Formula; Symmetry; Functional; Result
monoclinic Ca3Ga2N4; C2/c; r2SCAN; "Ca rms displacement from equilibrium along a, ⟨u_a²⟩^(1/2), at 298 K 0.078 Å; RMS atomic displacement (Ca, b axis, 298 K) 0.079 Å; rms displacement of Ca along c at 298 K 0.099 Å; Ga rms displacement from equilibrium along a, ⟨u_a²⟩^(1/2), at 298 K 0.068 Å; RMS atomic displacement (Ga, b axis, 298 K) 0.063 Å; rms displacement of Ga along c at 298 K 0.066 Å"
Sc2S3-type Lu2Se3; -; r2SCAN+rVV10; "Lu rms displacement from equilibrium along a, ⟨u_a²⟩^(1/2), at 298 K 0.092 Å; RMS atomic displacement (Lu, b axis, 298 K) 0.088 Å; rms displacement of Lu along c at 298 K 0.087 Å; Se rms displacement from equilibrium along a, ⟨u_a²⟩^(1/2), at 298 K 0.090 Å; RMS atomic displacement (Se, b axis, 298 K) 0.088 Å; rms displacement of Se along c at 298 K 0.090 Å"